DFT results

optB88-vdW//r2SCAN+rVV10 gives the reaction C6H6N* + H2 → aniline + H* at a full inhibitor layer of aniline (bound by aniline + OH* → C6H6N* + H2O; 2.7 per nm²) on a-MoO3 with 4.1 OH/nm² (Mo native oxide model) (A = 1.46 nm² per cell) (remark: r2SCAN+rVV10 missed its lab check on layers' densities and losses; one patch of a glass that a learned potential made) a reaction energy to the adsorbed products, relative to the separated reactants of 0.45 eV.

optB88-vdW//r2SCAN+rVV10 predicts that the reaction Si-H* + MoO2(acac)2 → Si-(MoO2(acac)2·H)* (MoO2(acac)2 = bis(acetylacetonato)dioxomolybdenum) on Si(100)-(2×1):H with one H per dimer atom (A = 2.36 nm² per cell) (remark: not checked against measurements; the path was followed in a higher electronic state) has a reaction energy to the adsorbed products, relative to the separated reactants of -1.40 eV.

RPBE//r2SCAN+rVV10 gives the reaction Hf(NEtMe)4 → C12H31HfN4* + H* (by C-H scission; Hf(NEtMe)4 = tetrakis(ethylmethylamido)hafnium) on H-terminated Ru(0001) with one H atom in every fcc hollow (A = 1.01 nm² per cell) (remark: not checked against measurements) a reaction energy from the separated reactants to the adsorbed products, with the surface annealed of 1.75 eV.

rev-vdW-DF2//r2SCAN+rVV10 predicts that the reaction CoCp2 → C10H9Co* + H* (by C-H scission, and then H2O leaves to the gas, taking the surface's OH with it; CoCp2 = bis(cyclopentadienyl)cobalt) on native-oxide model for ruthenium consisting of a disordered RuO2 layer on Ru(0001) with 3.8 OH per square nanometre (A = 1.57 nm² per cell) (remark: not checked against measurements; its electronic state is in doubt; one patch of a glass that a learned potential made) has a reaction energy to the adsorbed products, relative to the separated reactants of -1.26 eV, an overall reaction energy, separated reactants to separated products of -1.08 eV and an E_des of the gaseous product of 0.17 eV.